Computed values

We ran DFT (PBEsol) on an In_Sn center (site 1 of 3) in Sn₃HfO₈ [Cm, No. 8] (substituted fraction x = 1/9) and found that its substitution energy is 2.40 eV.

We ran HLE16 on GaFrSSe [P1̄, No. 2] and found that its harmonic mean of the directional hole effective masses is 3.215 m₀.

We ran r2SCAN meta-GGA on AgPt₂Sc₄ [R3̄m, No. 166] (remark: doubtful: it includes the strain energy of another functional's geometry) and found that its formation enthalpy is -0.90 eV atom⁻¹.

When a neutral Vac_Sr center in Cd₄Pt₂Sr [P4₂/mnm, No. 136] (supercell size: 28 atoms, reference: pure elements) is calculated with SevenNet-0 (machine-learned potential), the formation enthalpy is 3.03 eV.